Simulation summary

ordered Mo0.4W0.6N [P-6m2] was studied in PET-MAD-S 1.6 (machine-learned potential), where its formation energy from the elements equals -0.3 eV per atom.
Within DFT-HSE06, VTaMoRu [P4mm] (remark: doubtful: it includes the strain energy of another functional's geometry) is found to have a formation energy from the elements of -0.4 eV per atom.
Within MS1, LaPdCuZn [R3m] is found to have a formation energy from the elements of -0.5 eV per atom.
BaSr2CaPd [P4/mmm] was studied in MS-PBEl, where its formation energy from the elements equals -0.2 eV per atom.
BaBiAsO6 [P312] was studied in DFT-r2SCAN, where its formation energy from the elements equals -1.7 eV per atom.
Within DFT-r2SCAN, YAlF6 [Fm-3m] is found to have a formation energy from the elements of -4.1 eV per atom.
Within DFT-r2SCAN, ordered Ga0.25Al0.75As [Pmm2] is found to have a formation energy from the elements of -0.6 eV per atom.
Within DFT-r2SCAN, Hg2Mg2Se3Te [P-4m2] is found to have a formation energy from the elements of -0.8 eV per atom.
Within DFT-HSE06, Pt4Pd4ZnAg [C2/m] is found to have a formation energy from the elements of -0.2 eV per atom.
Y2Ir3Cu [R-3m] was studied in DFT-r2SCAN, where its formation energy from the elements equals -0.7 eV per atom.
TeOBr2 [Pca2_1] was studied in HSE06+D3(BJ) (remark: doubtful: it relaxed to a cell whose proportions differ from the given one's by over 8%), where its formation energy from the elements equals -0.7 eV per atom.
PbZn3O4 [P-4m2] was studied in vdW-DF2, where its formation energy from the elements equals -1.5 eV per atom.
Within BEEF-vdW, Sc2InAlN4 [C2/m] is found to have a formation energy from the elements of -1.0 eV per atom.
Nb3WO6 [R3] was studied in DFT-PBEsol, where its formation energy from the elements equals -2.1 eV per atom.
In2AlAs3 [C2221] was studied in PET-OMat-S (machine-learned potential), where its formation energy from the elements equals -0.3 eV per atom.
Within DFT (LDA), Sr2Y2CuAgSe6 [Amm2] (remark: doubtful: it includes the strain energy of another functional's geometry) is found to have a formation energy from the elements of -1.6 eV per atom.
W3HfSe4Te4 [Pmm2] was studied in DFT-r2SCAN (remark: doubtful: it includes the strain energy of another functional's geometry), where its formation energy from the elements equals -0.5 eV per atom.
Within DFT-r2SCAN, ordered Sc0.5Al0.5N [P4/nmm] is found to have a formation energy from the elements of -1.7 eV per atom.
ordered NaSe0.25S0.75 [P3m1] was studied in PET-OMat-S (machine-learned potential), where its formation energy from the elements equals -0.8 eV per atom.
Within MACE-MPA-0 (machine-learned potential), Cs3RbAu2As2 [Pm] (remark: doubtful: it relaxed to a cell whose proportions differ from the given one's by over 8%) is found to have a formation energy from the elements of -0.5 eV per atom.
Within DFT-HSE06, Ti3VCN [Imm2] is found to have a formation energy from the elements of -1.0 eV per atom.
Within optB88-vdW, Nb4InB2P [P-6m2] is found to have a formation energy from the elements of -0.6 eV per atom.
Within MACE-MPA-0 (machine-learned potential), Ti6Al2O [Fm-3m] is found to have a formation energy from the elements of -0.8 eV per atom.
FeRhCoSi [F-43m] was studied in OFR2, where its formation energy from the elements equals -0.3 eV per atom.